With derived from HSE06, and from the study of self-trapping (r2SCAN, with the carrier's self-interaction removed), with any spin-orbit correction, we obtain for KTaO3 (space group Pm-3m) a calculated E_g (incl. any SOC shift) − STH level depth of 2.18 eV. Calculations on monoclinic dysprosium tantalate (DyTaO4) (space group P2/c) with derived from HSE06, and from the study of self-trapping (r2SCAN, with the carrier's self-interaction removed), with any spin-orbit correction (remark: 4f levels left out) yield a calculated E_g (incl. any SOC shift) − STH level depth of 3.80 eV. With derived from HSE06, and from the study of self-trapping (r2SCAN+rVV10, with the carrier's self-interaction removed), with any spin-orbit correction, we obtain for Cs2NaSbCl6 double perovskite (space group Fm-3m) a calculated E_g (incl. any SOC shift) − STH level depth of 1.97 eV. With derived from HSE06, and from the study of self-trapping (r2SCAN, with the carrier's self-interaction removed), with any spin-orbit correction, we obtain for TlF3 (space group Pnma) a calculated E_g (incl. any SOC shift) − STH level depth of 0.35 eV. Calculations on clinohedrite (CaZnSiO4·H2O) with derived from HSE06, and from the study of self-trapping (r2SCAN, with the carrier's self-interaction removed), with any spin-orbit correction yield a calculated E_g (incl. any SOC shift) − STH level depth of 3.50 eV. Calculations on monoclinic ordered Sn0.5Ge0.5O2 (space group P2/c) with derived from HSE06, and from the study of self-trapping (r2SCAN, with the carrier's self-interaction removed), with any spin-orbit correction yield a calculated E_g (incl. any SOC shift) − STH level depth of 1.85 eV. Calculations on hexagonal C12F12 (space group P6_3/m) with derived from HSE06, and from the study of self-trapping (r2SCAN+rVV10, with the carrier's self-interaction removed), with any spin-orbit correction yield a calculated E_g (incl. any SOC shift) − STH level depth of 2.47 eV. With derived from HSE06, and from the study of self-trapping (r2SCAN, with the carrier's self-interaction removed), with any spin-orbit correction, we obtain for tetragonal AgGa5Se4S4 (space group P-4) a calculated E_g (incl. any SOC shift) − STH level depth of 1.63 eV. With derived from HSE06, and from the study of self-trapping (r2SCAN, with the carrier's self-interaction removed), with any spin-orbit correction, we obtain for cubic barium zirconate (space group Pm-3m) a calculated E_g (incl. any SOC shift) − STH level depth of 3.32 eV. With derived from HSE06, and from the study of self-trapping (r2SCAN, with the carrier's self-interaction removed), with any spin-orbit correction, we obtain for double perovskite Sr2CaTeO6 a calculated E_g (incl. any SOC shift) − STH level depth of 3.41 eV. Calculations on orthorhombic KNbB2O6 (space group Pmn2_1) with derived from HSE06+D3, and from the study of self-trapping (r2SCAN, with the carrier's self-interaction removed), with any spin-orbit correction yield a calculated E_g (incl. any SOC shift) − STH level depth of 2.37 eV. With derived from HSE06, and from the study of self-trapping (r2SCAN+rVV10, with the carrier's self-interaction removed), with any spin-orbit correction, we obtain for trigonal K2SeO3 (space group P-3) a calculated E_g (incl. any SOC shift) − STH level depth of 3.78 eV.